| Formula | Symmetry | Theory | Result |
|---|---|---|---|
| wolframite-type gallium tantalate | - | HSE06+BSE | refractive index at 589 nm including excitonic effects 2.265 |
| LuY2N3 | Imm2 | r²SCAN | mean atomic volume 18 Å^3/atom |